a mean-field microkinetic model on r2SCAN+rVV10//rev-vdW-DF2 (worse than guessing on published processes) run on thermal atomic layer deposition of Al3Ta from sequential pulses of TaBr5, Al(N(CH3)2)3 and H2 on the Al-terminated Al3Ta(110) surface, doses: 10 Pa for 2 s then 100 Pa for 10 s then 100 Pa for 10 s, with 5 s purges (remark: this model missed its lab check; saturation is unsure, as dense layers rebuild the surface; no growth of Al3Ta, with solid TaC favoured; that may be false, as this functional puts deposition too far uphill; not yet steady) finished: net Al growth per cycle (100 °C) = -0.0066 atoms/nm², net Ta growth per cycle (100 °C) = 0.00 atoms/nm², net Al growth per cycle (200 °C) = 0.00 atoms/nm², net Ta growth per cycle (200 °C) = 0.00 atoms/nm²
a mean-field microkinetic model on r2SCAN+rVV10//rev-vdW-DF2 (worse than guessing on published processes) run on AB-type thermal ALD process for Al3Ti on Al-terminated Al3Ti(110) (A = Ti(N(CH3)2)4, B = Al(C2H5)3), doses: 10 Pa for 2 s then 100 Pa for 10 s, with 5 s purges (remark: this model missed its lab check; the model has no sink for the precursor's carbon, so any that stays limits growth; saturation is unsure, as dense layers rebuild the surface; no growth of Al3Ti, with solid C favoured; that may be false, as this functional puts deposition too far uphill; not yet steady) finished: net Al growth per cycle (300 °C) = 0.052 atoms/nm², net Ti growth per cycle (300 °C) = 0.00 atoms/nm²